According to MS-B86bl, NiV (R-3m) (remark: doubtful: it includes the strain energy of another functional's geometry) has a ΔHf of 0.0 eV atom⁻¹.

At the BEEF-vdW level, Sn3S2SeTe3 (R3) shows a ΔHf of -0.2 eV atom⁻¹.

At the WC level, NiBa2F6 (P-3m1) (remark: doubtful: it includes the strain energy of another functional's geometry) shows a ΔHf of -3.1 eV atom⁻¹.

At the MS2 level, MgScHf (I4mm) shows a ΔHf of 0.0 eV atom⁻¹.

At the mBEEF level, Ag3Ba2YO6 (P4/mmm) (remark: doubtful: it includes the strain energy of another functional's geometry) shows a ΔHf of -1.8 eV atom⁻¹.

According to r2SCAN, TiTa2W8 (C2/m) has a ΔHf of -0.1 eV atom⁻¹.

At the PBEsol level, Bi4Cd2CaBa (Imma) shows a ΔHf of -0.5 eV atom⁻¹.

According to LDA, Hf5Ir4Pd (P4/mmm) (remark: doubtful: it includes the strain energy of another functional's geometry) has a ΔHf of -0.9 eV atom⁻¹.